monoclinic Sn2NbSe2S4 (space group C2/m, No. 12) (under biaxial strain of -0.75% in the (001) plane) was studied in TM, where its electronic DOS in a window of about ±0.2 eV centered on the Fermi energy equals 0.252 states/eV per atom.

Within MACE-MPA-0 (machine-learned potential), rhombohedral ScTi2N (space group R-3m, No. 166) (remark: without LO-TO splitting) is found to have a highest phonon wavenumber at q = 0 (without LO–TO splitting) of 500 cm^-1.

Within SevenNet-l3i5 (machine-learned potential), Mg2ScNbO6 (space group Fm-3m) is found to have a formation energy from the elements of -2.33 eV atom⁻¹.

trigonal Al2GaP3 (space group P3m1, No. 156) (-1.6% strain applied along the [0001] axis) was studied in PBEsol, where its cell volume per atom equals 20.2 Å³ per atom.

Within MACE-MPA-0 (machine-learned potential), orthorhombic SnCuNiPd (space group Pmmm, No. 47) is found to have a compression modulus of 136 GPa.

Within MACE-MPA-0+D3(BJ) (machine-learned potential), tetragonal ReCuO4 (space group I4_1cd, No. 110) is found to have a cell volume per atom of 15.2 Å³ per atom.

tetragonal CuSr2LiO4 (space group P4/mmm, No. 123) (lattice parameters set to LiSr2AgO4 values) was studied in SevenNet-l3i5 (machine-learned potential), where its arithmetic mean of the Voigt and Reuss shear moduli equals 41.29 GPa, its Young's modulus (Voigt–Reuss–Hill average) equals 102.2 GPa, its C11 equals 195.5 GPa, its C12 equals 11.86 GPa, its C13 equals 10.57 GPa and its C33 equals 135.7 GPa.

orthorhombic CrZr5 (space group Cmmm, No. 65) was studied in r2SCAN, where its net magnetic moment μ equals 0.30 μ_B/atom.